DFT results

* amorphous In-Ga-Zn oxide (In:Ga:Zn = 2:2:1), O atom (bonded to 1 In, 2 Ga and 1 Zn at 1.89 to 2.24 Å), defect-free, quenched sample 7: r²SCAN (remark: such values missed their lab check; a learned potential made the glass) ¹⁷O NMR quadrupolar coupling parameter C_Q 1.65 MHz, asymmetry η$_{Q}$ of the quadrupole coupling tensor 0.36
* the aqueous cleavage of the In-N bond of In(OH)2(H2O)-NH2 (a cluster model of InN) by HCl, 3 further explicit waters, etchant at 1 mol/L, its parts already together, a path on which the metal first binds the new group: LC-ωPBE-D3(BJ)/SMD//B3LYP-D4 (remark: this method missed its lab check; the change with temperature is unreliable; the metal has fewer neighbors than in many solids, so may react far more easily than its film; the metal may hold too few waters; ωB97M-V's barriers on metals are below measured ones) log₁₀(k$_{TST}$/s⁻¹) per bond (80 °C, [preassociated etchant] = 1 M) 5.7
* a-Al$_{8}$Mo$_{3}$, rapidly cooled from the liquid state: r²SCAN on PBEsol geometries (remark: a learned potential made the glass) approximate aluminum share of the summed partial densities of states at the Fermi energy 14 %, approximate molybdenum share of the summed partial densities of states at the Fermi energy 86 %
* B2 MgAu (space group Pm-3m): HSE06 (remark: not checked against measurements) ρ₀ × λ, isotropic constant electron mean free path 8.83 ×10⁻¹⁶ Ω m²
* amorphous WO$_{3}$, OH coverage 4.1 nm⁻² (native WOx model), bis(cyclopentadienyl)ruthenium adsorbed, A = 1.46 nm² per cell: transition-state theory on rev-vdW-DF2//r²SCAN+rVV10 (remark: not checked against measurements; one patch of a glass that a learned potential made) Arrhenius desorption activation energy of the intact molecule at 250 °C 0.74 eV, log10 of the rate coefficient for molecular desorption in s⁻¹ at 150 °C 8.0, log10 of the rate coefficient for molecular desorption in s⁻¹ at 250 °C 9.7, log10 of the rate coefficient for molecular desorption in s⁻¹ at 350 °C 10.9, log10 of the rate coefficient for molecular desorption in s⁻¹ at 450 °C 11.7
* gas-phase reaction GaCl2(OiPr) → GaCl(OiPr) + Cl: a collision-limit estimate on CCSD(T)//PBE0-D3(BJ) (remark: not checked against measurements) upper-bound log10 k(p→∞) at 200 °C, with k in s⁻¹ -28.8, upper-bound log10 k(p→∞) at 300 °C, with k in s⁻¹ -20.9, upper-bound log10 k(p→∞) at 400 °C, with k in s⁻¹ -15.3
* dissociative electron attachment to gas-phase TeHBr yielding TeH⁻ + Br: r²SCAN-D4//ωB97X-D3(BJ) (remark: not checked against measurements) thermodynamic threshold energy at 0 K 0.08 eV
* aminated monoclinic HfO2(001), with 3.8 bridging NH2 and 3.8 bridging OH per nm², surface O atom (bonded to 2 Hf; accepting an H bond from O; 0.4 Å below the surface's top heavy atom; one of 4 alike): r²SCAN on r²SCAN+rVV10 geometries (remark: the surface is metastable, as it has a lower form) ground-state q$_{Bader}$(O) -1.25 e, final-state Bader charge of O, including the core-hole charge -0.76 e
* regular Si-N bond near the interface of Si3N4 on the polar faces of GaN, 1.1 Å into the amorphous Si3N4 from interface 2, the N face, (000-1), of GaN against Si3N4, total charge 0, reaction: Si-N + HF → Si-F + H-N: r²SCAN + transition-state theory with a kT/h prefactor (remark: one path at one site in one model; the bonds that change differ from those named; may include a change elsewhere in the stack; not checked against measurements) log10 of the ZPE-corrected forward rate constant in s⁻¹ at 125 °C -24.4, log10 of the ZPE-corrected forward rate constant in s⁻¹ at 400 °C -8.9, zero-point-corrected log10 of the reverse reaction rate in s⁻¹ at 125 °C -27.9, zero-point-corrected log10 of the reverse reaction rate in s⁻¹ at 400 °C -11.0
* amorphous InGaZnO$_{4}$, In atom (neighbours O at 2.04, 2.17, 2.18, 2.25, 2.32 and 2.56 Å; nearest metal Zn at 3.12 Å; 5.46 Å from the defect) at an O vacancy (charge +1; the missing O was bonded to 1 Ga and 2 Zn; nearest metals Ga at 1.7 Å, Zn at 2.1 Å, Zn at 2.4 Å, Ga at 3.2 Å and Ga at 3.4 Å): LAK on r²SCAN geometries (remark: not checked against measurements; a learned potential made the glass; it may ionize in a larger cell; the isotropic part lacks core polarization; this form is never the stable one in HSE06) Fermi contact term for ¹¹⁵In 63.2 MHz, ¹¹⁵In HFCC (smallest-magnitude principal component) 61.7 MHz, middle eigenvalue of the In-115 hyperfine matrix (ordered by magnitude) 61.8 MHz, largest-magnitude principal value of the ¹¹⁵In hyperfine tensor 66.1 MHz
* F-terminated m-HfO$_{2}$($\bar{1}$11) (18.3 F nm⁻²), reaction Hf* + 4 F* + 4 Hhfac(g) → Hf vacancy + Hf(hfac)4(g) + 4 HF(g) at a top Hf atom (originally bonded to already come out onto the surface, 6.3 Å from its site, and has 6 F), rebuilt surface, 1.31 nm² simulation cell: RPBE//r²SCAN+rVV10 (remark: r2SCAN+rVV10 missed its lab check on which materials etch; the surface has many rebuilt forms, and lower ones may exist; the surface is metastable, as it has a lower form) overall reaction energy per atom removed 2.35 eV
* polar orthorhombic (Pca21) ZrO$_{2}$ with Sr on 6.25% of the cation sites and compensating vacancies on 3.12% of the O sites, (111) film, equibiaxial strain 0%, one SQS realization, cell contents Zr$_{30}$Sr$_{2}$O$_{62}$: r²SCAN (remark: not checked against measurements) direction-averaged clamped-strain static permittivity 26.6, clamped out-of-plane dielectric constant of the film (static) 28.0, mean electronic dielectric constant 4.90, static dielectric tensor component ε$_{11}$ at fixed strain, with 1 along the long axis a 23.2, low-frequency dielectric constant along [010], clamped cell 26.7, static dielectric constant along the polar c axis at fixed strain 29.8